According to LAK on r2SCAN geometries, an O atom (bonded to 3 In; to 3 In and 1 Ga without the defect; 3.95 Å from the defect) at an O vacancy (charge 0; the missing O was bonded to 3 In and 1 Ga; nearest metals In at 1.7 Å, In at 2.0 Å, Ga at 2.2 Å, In at 2.7 Å and Ga at 3.3 Å) in amorphous In-Ga oxide (In:Ga = 2:1) (remark: such values missed their lab check; a learned potential made the glass; includes a lasting rearrangement of the glass) has a ¹⁷O quadrupole coupling constant (C_Q) of -1.46 MHz.
At the LAK + Boltzmann transport with a constant mean free path level, SrPt$_{3}$Al$_{2}$ (P6/mmm) (r2SCAN structure) (remark: not checked against measurements) shows a transverse orbital magnetoresistance Δρ/ρ at Bλ = 100 T nm (averaged over three axes) of 2.8 %, a transverse orbital magnetoresistance Δρ/ρ at Bλ = 1000 T nm (averaged over three axes) of 61 %, an orbital magnetoresistance with field parallel to current (average of three axes, B times mean free path = 100 T nm) of 1.4 % and an orbital magnetoresistance with field parallel to current (average of three axes, B times mean free path = 1000 T nm) of 27 %.